D022 TiAl$_{3}$, dilute Zn dopant
functional: r2SCAN
enthalpy of solution of Zn substituting for Ti: 0.76 eV
E$_{sol}$(Zn_Ti) at the solubility limit: 0.76 eV
relaxation volume of Zn on the Ti site: 1.0 Å3